Q: What does r2SCAN give for hexagonal Sc2HfB6 [P6/mmm, #191]?
A: The lattice constant a is 5.438 Å and the c is 3.505 Å.

Task: estimate the r2SCAN result for a Ga substitutional on Si (Ga_Si) in orthorhombic BaAu2SiSe4 [I222, #23] (1 in 4).
Answer: substitution energy -0.08 eV

Task: estimate the PBEsol result for a neutral Fe vacancy defect (Vac_Fe) in cubic MgTiFe4 [F-43m, #216] (24-atom cell, from the pure elements) (remark: doubtful).
Answer: E_f 2.40 eV

Q: What does r2SCAN+D3(BJ) give for triclinic CuC4NH3I [P-1, #2] (remark: doubtful)?
A: The directional harmonic mean hole mass ⟨1/mh*⟩⁻¹ is 2.135 m_e.

Q: What does r2SCAN give for a hexagonal ZrCu2Sn(10-10) slab [P63/mmc, #194] (7.4 Å film)?
A: The work function Φ is 3.49 eV.

Task: estimate the mBEEF result for a tetragonal TiPd4(001) slab [I4/m, #87] (3.8 Å film).
Answer: density of states within about 0.2 eV of the Fermi energy 0.818 states/eV per atom

Q: What does vdW-DF give for Y8IrZn2 [C2/m] (remark: doubtful: it includes the strain energy of another functional's geometry)?
A: The E_form is -0.32 eV/atom.

Q: What does r2SCAN give for a tetragonal Ca2ScPd3(110) slab [P4/mmm, #123] (9.5 Å film)?
A: The density of states within about 0.2 eV of the Fermi energy is 0.429 states/eV per atom.

Q: What does HSEsol give for a monoclinic InAl2P2As(010) slab [Cm, #8] (8.0 Å film)?
A: The calculated minimum direct band gap is 2.331 eV.

Task: estimate the rVV10 result for monoclinic Bi2Sb2Se3Te3 [P2/m, #10].
Answer: volume 32.1 Å^3/atom

Q: What does r2SCAN give for tetragonal Au6Si [P4/mmm, #123]?
A: The density of states within about 0.4 eV of the Fermi energy is 0.305 states/eV per atom.

Q: What does PBEsol give for the (100) surface of FeCo5Ni12 [Cmmm] (10.4 Å film)?
A: The work function Φ is 4.96 eV.

Q: What does r2SCAN give for a P substitutional on Te (P_Te) (4-fold site) in cubic Nb3Sb2Te5 [I-43m, #217] (1 in 20)?
A: The calculated widest DOS gap near the Fermi level EF is 0.931 eV and the calculated ε(lowest unoccupied) − ε(highest occupied) is 0.000 eV.

Q: What does TASK give for a sheet of Bi3SbS2Te4 [Pm] (2 layers) (remark: doubtful)?
A: The electron affinity is 3.92 eV.

Task: estimate the HSE06 result for monoclinic Zr3Cr2N5 [C2/m, #12] (remark: doubtful: it includes the strain energy of another functional's geometry).
Answer: E_form -1.29 eV/atom

Task: estimate the PBEsol result for a neutral P vacancy defect (Vac_P) in monoclinic Y4AsPSe2 [P2/m, #10] (32-atom cell).
Answer: density of states within about 0.4 eV of the Fermi energy 0.370 states/eV per atom

Q: What does PBEsol give for a neutral Si antisite on the Mo site (Si_Mo) in monoclinic MoSi2O6 [C2/c, #15] (36-atom cell, from the pure elements)?
A: The E_f is -2.02 eV.

Q: What does r2SCAN give for MgGa3 [I4/mmm]?
A: The density of states within about 0.4 eV of the Fermi energy is 0.334 states/eV per atom.

Q: What does r2SCAN give for a tetragonal Ta5Mo4Ni(110) slab [P4/mmm, #123] (4.5 Å film)?
A: The surface energy γ is 2.76 J m-2.

Q: What does r2SCAN give for a neutral Sc vacancy defect (Vac_Sc) (next to 2 C and 1 N) in rhombohedral Sc8C3N [R-3m, #166] (24-atom cell, from the pure elements)?
A: The E_f is 3.93 eV.

Q: What does PBEsol give for orthorhombic Sr2Ag3Au3Ga8 [Immm, #71]?
A: The volume is 20.4 Å^3/atom.

Q: What does WC give for the (010) surface of SrMgZn2F8 [Cmmm] (10.6 Å film)?
A: The electron affinity is 2.92 eV.

Task: estimate the MACE-MPA-0 (machine-learned potential) result for MgRu2Sn2 [P4/mbm].
Answer: minimum optical phonon frequency ω_min at the Γ point (imaginary modes negative) 26.56 cm^-1

Task: estimate the r2SCAN result for an Al substitutional on Ge (Al_Ge) in tetragonal Ge2SiN4 [I-42d, #122] (12.5% Al).
Answer: cell spin magnetic moment 0.999 Bohr magnetons and largest on-site spin moment 0.071 Bohr magnetons